Simulation summary

BiSbO$_4$ [I4$_1$/amd, #141]
functional: HSE06
computed band gap E$_g$: 3.57 eV

GdOH [R$\bar{3}$m, #166], ε$_{biax}$ = +1.5% in the (0001) plane
functional: PBEsol
computed band gap E$_g$: 1.91 eV

ZrFe$_4$Hf [F$\bar{4}$3m, #216], in the unit cell of HfFe$_4$Pd
functional: HSE06
computed band gap E$_g$: 0.00 eV

RhTa [P2$_1$/m, #11]
functional: HSE06
computed band gap E$_g$: 0.00 eV
lab value: RhTa (phase not stated): band gap = 0 eV (a metal, no gap)

Ruddlesden-Popper Zr$_3$Ba$_4$S$_{10}$ [I4/mmm, #139]
functional: r2SCAN
computed band gap E$_g$: 0.75 eV

AlGaSTeSe [P1, #1], P1 atomic arrangement with 71% mixed pairs
functional: AM05
computed band gap E$_g$: 2.00 eV

ZnSn$_5$Mg$_2$O$_8$ [P4mm, #99]
functional: r2SCAN0
computed band gap E$_g$: 2.07 eV

Co$_4$W$_3$Ta$_2$ [P$\bar{3}$m1, #164]
functional: HSE06
computed band gap E$_g$: 0.00 eV

ZrPbP$_2$O$_8$ [C2/m, #12]
functional: PBEsol
computed band gap E$_g$: 4.13 eV

TlC4O2F2 [P-1], -0.75% uniaxial strain along [010]
functional: B3PW91
computed band gap E$_g$: 4.33 eV

Ta$_3$B$_2$ [P4/mbm, #127], +1.5% [100] uniaxial strain, lateral dimensions fixed
functional: PBEsol
computed band gap E$_g$: 0.00 eV

NiZrGe [P4/nmm, #129], P = 15 GPa
functional: LDA
computed band gap E$_g$: 0.00 eV

ZnAg$_3$Y$_4$ [P4/mmm, #123], ε$_{biax}$ = +2% in the (001) plane
functional: HSE06
computed band gap E$_g$: 0.00 eV

HgAuSc [P4/mmm, #123]
functional: LAK
computed band gap E$_g$: 0.00 eV

BiBa$_2$Li$_2$Sb [Imma, #74], ε$_{biax}$ = +1% in the (001) plane
functional: HSE06
computed band gap E$_g$: 0.76 eV

ZnInCsF$_6$ [P312, #149]
functional: HSE06
computed band gap E$_g$: 6.69 eV

Ga$_2$In$_2$SSe$_3$ [Pm, #6], -3.6% biaxial strain in (001), no Poisson relaxation
functional: rev-vdW-DF2
computed band gap E$_g$: 0.99 eV

WNb$_2$TaS$_8$ [P$\bar{6}$m2, #187]
functional: HSE06
computed band gap E$_g$: 0.00 eV

CrSeBr [C2/m, #12], collinear up-up-down state
functional: HSE12
computed band gap E$_g$: 2.31 eV

Ti$_2$AlLiO$_6$ [Pmm2, #25]
functional: PBEsol
computed band gap E$_g$: 3.18 eV

NiCoRu$_4$Ta$_2$ [P4/mmm, #123]
functional: AM05
computed band gap E$_g$: 0.00 eV

AuPd$_2$Pt [P4/mmm, #123], +3% biaxial strain in (001), no Poisson relaxation
functional: HSE12s+SOC
computed band gap E$_g$: 0.00 eV

Pt$_3$SnMoSe$_{10}$ [P3m1, #156]
functional: LDA
computed band gap E$_g$: 0.00 eV

Al$_8$Ni$_2$Nb [Immm, #71], ε$_{biax}$ = +3% in the (100) plane
functional: r2SCAN
computed band gap E$_g$: 0.00 eV

Ru3Ga2B2 [Cmmm], +3.6% uniaxial strain along [001]
functional: LDA
computed band gap E$_g$: 0.00 eV

C$_2$Br$_3$N [P2$_1$/c, #14], P = 1.5 GPa
functional: optB88-vdW
computed band gap E$_g$: 3.02 eV

Ag$_3$Gd$_3$Si$_2$Ge [P$\bar{6}$2m, #189]
functional: PBEsol+SOC
computed band gap E$_g$: 0.00 eV

TaNb2Ni2Al7 [Cm], at 8 GPa
functional: HSE06
computed band gap E$_g$: 0.00 eV

In4P2BiSb [Pm], Pm order with 50% unlike pairs
functional: LAK
computed band gap E$_g$: 0.00 eV

Ba$_2$Ca$_2$PBiS [I4mm, #107]
functional: HSE03
computed band gap E$_g$: 0.81 eV

B4NPAs2 [P-4m2]
functional: N12-SX
computed band gap E$_g$: 1.27 eV

SnCd$_2$S$_2$Te [P$\bar{3}$m1, #164]
functional: LDA
computed band gap E$_g$: 0.00 eV